Calculated properties

At the rev-vdW-DF2 level, Sr substituting for Ca in Ca2PdAl3 (space group P63/mmc) (1-in-12 replacement) (remark: doubtful: it includes the strain energy of another functional's geometry) shows a substitution energy E_sub of 0.5 eV.